* gaseous SbCl3(py), name: trichloro(pyridine)antimony: ωB97M-V//ωB97X-D3(BJ) Sb 5p weight in the excess-electron MO of the fragmented anion 75 %, Cl 3p weight in the excess-electron MO of the fragmented anion 22 %, RMS radius of the excess-electron orbital in the fragmented anion 2.0 angstrom